Simulation summary

Calculations on a nanosheet of AlGaIn₄Se₃Te₃ with DFT-PBEsol (remark: doubtful) yield an E_vac − E_VBM of 5.6 eV.